DFT results

Formula	Symmetry	Case	Theory	Remark	Result
ordered GeSe0.75S0.25	P-1	W-on-Ge substitution (W_Ge), ordered alloy, Wyckoff 2i, site coordination 1 S + 2 Se, d_avg = 2.53 Å	HSE06	-	emission FWHM at 300 K for hole capture in charge state 0 0.30 eV
bixbyite Y2O3	-	Fe-on-Y substitution (Fe_Y), 8a site, CN = 6 (O), d_avg = 2.28 Å	DD-RSH-CAM	this method missed its lab check on levels	emission FWHM at 300 K for hole capture in charge state -1 0.76 eV